First-principles data

Crystal & Space group & System & Functional & Result \\
\hline
WCu$_5$ & P6$_3$22, #182 & - & DFT-PBE & lattice parameter along the a axis 4.518 Å; cell length c 8.682 Å; density 10.85 g cm⁻³; mean nearest-neighbour distance 2.598 Å; minimum distance between any two atoms 2.587 Å \\
PdNi$_2$ & P$\bar{3}$m1, #164 & (10$\bar{1}$0)-oriented surface, 6.9 Å slab & DFT-r2SCAN & WF 4.70 eV \\
ordered Ge$_{0.7}$Sn$_{0.3}$ & Imm2, #44 & - & DFT-PBE & formation energy 0.05 eV atom⁻¹ \\
TiSSe & P3m1, #156 & two-dimensional (2D) nanosheet, 2-layer & DFT-PBEsol & N(E) within ~0.2 eV of E$_F$ 0.251 states/eV per atom \\